B3 AlP, (110) face, 13.5 Å thick film by SCAN => electron affinity χ 4.6 eV
ordered Ge₀.₂₅Si₀.₇₅ in C2/m, #12, (100) face, H-capped slab of thickness 12.6 Å by DFT (LDA) => electron affinity χ 4.0 eV
Bi₃SbS₂TeSe₃ in Cm, #8, isolated sheet, 1 layer thick by HSE06@PBE (remark: doubtful) => electron affinity χ 4.9 eV
Cd3SeTe2 in Imm2, (010) surface, 6.7 Å film by DFT-PBEsol => electron affinity χ 3.9 eV
As in Cmce, #64, isolated sheet, 2-layer by rev-vdW-DF2 => electron affinity χ 4.3 eV
Cd4HgTe5 in Imm2, (100) surface, 6.9 Å film by DFT-PBEsol => electron affinity χ 3.9 eV
ZrO₂ in Pca2₁, #29, (100) face, 5.3 Å thick film by DFT-HSE06 (remark: doubtful: the cells may differ in a second way, such as a distortion that only some of them made, so their differences needn't come from the stated change) => electron affinity χ 3.1 eV [experiment: ZrO2 (phase not stated): electron affinity 2.5 eV]
CsNa₂BO₃ in Pmmn, #59, (100) face, 8.8 Å thick film by HSE06@PBE => electron affinity χ 2.0 eV
MoSeTe in P3̄m1, #164, isolated sheet, 3-layer by DFT-r2SCAN (remark: doubtful) => electron affinity χ 3.7 eV
SnPtSe₄ in C2/m, #12, isolated sheet, 1 layer thick by r2SCAN+SOC => electron affinity χ 4.7 eV
GaAl3AsSb3 in R3m, (11-20) surface, 6.5 Å film by DFT (LDA) => electron affinity χ 4.9 eV
CaTe, (110)-cut slab, with a thickness of about 9 Å by DFT-PBE => electron affinity χ 2.8 eV